Simulation summary

gaseous Se(NH2)(NEt2), name: amido(diethylamido)selenium
functional: ωB97M-V//ωB97X-D3(BJ)
Se 4p share of the orbital emptied by vertical ionization: 92 %
root-mean-square radius of the orbital emptied by vertical ionization: 1.5 Å